First-principles data

Formula  Symmetry  Functional  Calculated absorption threshold measured from the band-gap energy [eV]  Threshold energy for direct absorption of 10 per micrometer [eV]  Coefficient of direct absorption for 589 nm light [per μm]  η_max of an ideal 0.5 μm thick solar cell (direct transitions only) [%]
lithium silver mercury chloride (LiAgHgCl4)  Imma, orthorhombic  r²SCAN shifted to the HSE06 gap  0.37  3.45  0.00  7.0
Gd2PoS2  P-3m1, trigonal  r²SCAN+rVV10 shifted to the HSE06 gap  0.44  2.83  0.00  8.7
barium bismuth indium selenide (Ba2BiInSe5)  Cmc2_1, orthorhombic  r²SCAN+rVV10 shifted to the HSE06 gap  0.43  2.95  0.18  14.5
silver zinc oxide (Ag2ZnO2)  P4_32_12, tetragonal  r²SCAN shifted to the HSE06 gap  0.97  2.90  0.59  12.1
CaTi3O(PO4)3  P2_1/m, monoclinic  r²SCAN+U shifted to the HSE06 gap  0.60  5.81  0.00  3.4
Li3AlBi2 intermetallic  Ibam, orthorhombic  r²SCAN shifted to the HSE06 gap  1.09  1.72  23  0.3
YBiO2I2  P4mm, tetragonal  r²SCAN shifted to the HSE06 gap with spin–orbit coupling  0.30  3.00  0.00  12.1
Cs3RbMg2Pb2 intermetallic  Pm, monoclinic  r²SCAN shifted to the HSE06 gap  0.40  1.35  66  4.8